| Crystal | Symmetry | Case | Theory | Remark | Formation enthalpy [eV] |
|---|---|---|---|---|---|
| Mo3CrN4 | P-6m2 | neutral Cr-on-Mo antisite (site 2 of 2), 32-atom cell, from the pure elements | MACE-MPA-0 (machine-learned potential) | - | 0.11 |
| MoS5SeW2 | - | neutral V_W defect (next to 5 S and 1 Se) in a sheet, 27-atom supercell, elemental reference states | revPBE | doubtful: it includes the strain energy of another functional's geometry | 6.14 |
| Pt2Te3 | C2/m | neutral Te-on-Pt antisite (next to 3 Pt and 3 Te), 30-atom cell, Pt-rich | SevenNet-l3i5 (machine-learned potential) | doubtful: it includes the strain energy of another functional's geometry | 1.71 |
| Al3B8Mg | Pmmm | neutral C_i defect, 48-atom supercell, elemental reference states | DFT-PBEsol | - | 3.36 |
| La2Pt3AuSi4 | C2 | neutral N interstitial, 30-atom cell, from the pure elements | DFT-PBEsol | - | 0.18 |
| BC7Cs | Amm2 | neutral O_i defect, 36-atom supercell, elemental reference states | DFT-PBEsol | doubtful | 0.50 |
| CNNbTa | P3m1 | neutral N_i defect, 36-atom supercell, elemental reference states | DFT-r2SCAN | doubtful: it includes the strain energy of another functional's geometry | 1.88 |
| CN2Zr3 | P-3m1 | neutral N_i defect, 36-atom supercell, elemental reference states | DFT (LDA) | doubtful: it includes the strain energy of another functional's geometry | 1.57 |